Computed values

compound  symmetry  system  method  remark  transverse orbital magnetoresistance ratio averaged over three axes for field times mean free path of 100 T nm [%]  transverse orbital magnetoresistance ratio averaged over three axes for field times mean free path of 1000 T nm [%]  longitudinal orbital MR (three-axis average, field × mean free path = 100 T nm) [%]  longitudinal orbital MR (three-axis average, field × mean free path = 1000 T nm) [%]
Li<sub>2</sub>Sn<sub>5</sub>  P4/mbm  r²SCAN geometry  LAK + Boltzmann transport with a constant mean free path  not checked against measurements  7.0  110  3.6  45
Co<sub>2</sub>PdTa<sub>4</sub>Se<sub>12</sub>  C2/m  r2SCAN cell and atomic positions, with c > a > b  r2SCAN + Boltzmann transport with a constant mean free path  not checked against measurements; without dispersion, so weakly bound layers or chains may lie too far apart; its Fermi surface is small, so slight doping could change this greatly  5.7  170  2.7  46